Calculated properties

MoWSe2Te2 (P-6m2), ε_biax = -0.5% in the (0001) plane by MACE-MPA-0+D3(BJ) (machine-learned potential) -> V/N 22.2 Å^3/atom
pyrochlore silver tantalate (Fd-3m), ε_biax = -2.4% in the (110) plane by hybrid DFT (HSE06) -> theoretical E_gap 2.46 eV
lanthanum lutetium tantalum oxide (La2LuTaO7) (Cmmm) by DFT-PBE -> V/N 14.7 Å^3/atom
TaNbN (Cm) by DFT (r2SCAN) -> minimum first-shell distance around Ta 2.140 angstrom, maximum distance from Ta to its first-shell neighbors 2.160 angstrom
lead zirconium telluride (PbZrTe3) (P63/mmc) by DFT-PBEsol (remark: doubtful) -> mean density of states in a window of roughly ±0.2 eV centred on EF 0.426 states/eV per atom
GaAlAsSb (P3m1), +5.4% shear strain between [1-100] and [0001] by DFT-PBEsol -> total energy per atom referenced to zero strain 6.086 meV per atom, stress in shear 1.387 GPa
HgMg2SeTe2 (I-4m2), ε_biax = +3.6% in the (001) plane by HSE06@PBE -> theoretical E_gap 1.50 eV
barium titanate (Cmcm), 4 GPa by DFT-PBEsol -> ρ 6.137 g cm⁻³, mean NN distance 2.100 angstrom, minimum nearest-neighbour distance for Ti 1.948 angstrom; vs experiment: BaTiO3 (P4mm) at ambient pressure: density 6 g/cm³ (300 K)